When the (11-20) surface of TlVC2 (R3m) (5.2 Å film) is calculated with GGA-PBE, the surface energy σ is 1.18 J/m².